LiCaMgSiN₃ (space group C2/m, no. 12)
functional: PET-MAD-S 1.6 (machine-learned potential)
VRH shear modulus G: 74.66 GPa
Hill-averaged Young's modulus: 181.5 GPa
VRH Poisson's ratio: 0.215
v_L (polycrystal): 8.428 km/s
v_t (polycrystal): 5.076 km/s
θ_D from elastic constants: 738.7 K

Sr₃Au₂Ge₂ (space group C2/m, no. 12)
functional: PET-OMAD-S (machine-learned potential)
VRH shear modulus G: 20.19 GPa
Hill-averaged Young's modulus: 52.54 GPa
VRH Poisson's ratio: 0.301
v_L (polycrystal): 3.175 km/s
v_t (polycrystal): 1.694 km/s
θ_D from elastic constants: 187.7 K

RbCdInCl₆ (space group P312, no. 149)
functional: GGA-PBEsol
VRH shear modulus G: 6.39 GPa
Hill-averaged Young's modulus: 16.95 GPa
C11: 34.08 GPa
C12: 17.94 GPa
C13: 11.11 GPa

Mg₂GeO₄ (space group Fd3̄m, no. 227)
functional: GGA-PBEsol
VRH shear modulus G: 100.9 GPa
Hill-averaged Young's modulus: 253.0 GPa
C11: 281.1 GPa
C12: 116.5 GPa
C44: 115.6 GPa
VRH Poisson's ratio: 0.254
experimental value: shear modulus 110 GPa (spinel, single crystal, 298 K), C11 300 GPa (spinel, single crystal, 298 K), C12 118 GPa (spinel, single crystal, 298 K), C44 126 GPa (spinel, single crystal, 298 K)

Ti₄Nb₂Ni₉ (space group Cm, no. 8)
functional: PET-OMat-S (machine-learned potential)
VRH shear modulus G: 54.08 GPa
Hill-averaged Young's modulus: 146.5 GPa
Γ-point frequency of the computational cell's topmost phonon branch: 280.9 cm⁻¹
enthalpy of mixing ΔH_mix from the C2/m end members Ti₂Ni₃ and Nb₂Ni₃: 2.394 meV/atom
VRH Poisson's ratio: 0.354
v_L (polycrystal): 5.601 km/s

NbAu₂Ag (space group R3m, no. 160)
functional: MACE-MPA-0 (machine-learned potential)
VRH shear modulus G: 22.94 GPa
Hill-averaged Young's modulus: 64.84 GPa
C11: 147.7 GPa
C12: 124.5 GPa
C13: 94.80 GPa
C33: 198.6 GPa

CaSnZnCdO₄ (space group Pm, no. 6)
functional: MACE-MPA-0 (machine-learned potential)
remark: doubtful: the cell is unstable against strain in DFT
VRH shear modulus G: 14.29 GPa
Hill-averaged Young's modulus: 40.03 GPa
VRH Poisson's ratio: 0.401
v_L (polycrystal): 4.155 km/s
v_t (polycrystal): 1.691 km/s
θ_D from elastic constants: 223.3 K

Zn2Mg2S3Se (space group Pmm2)
functional: r²SCAN
VRH shear modulus G: 25.53 GPa
Hill-averaged Young's modulus: 67.78 GPa
VRH Poisson's ratio: 0.327
v_L (polycrystal): 5.432 km/s
v_t (polycrystal): 2.753 km/s
θ_D from elastic constants: 328.6 K